According to hybrid DFT (HSE06), a chromium-on-lanthanum substitution (CrLa) in A-La2O3 (charge -2, spin 5/2, about C1 symmetry, nucleus: La with 7 O at 2.35 to 2.95 Å, 3.37 Å from the atom with the most spin, mean of 2 alike) (remark: hardly checked against measurements for such a metal; this charge is never the stable one; the ground state is unsure; the isotropic part lacks core polarization) has an isotropic ¹³⁹La hyperfine coupling a of 2.04 MHz and an axial ¹³⁹La hyperfine coupling b (A∥ = a + 2b) of 0.73 MHz.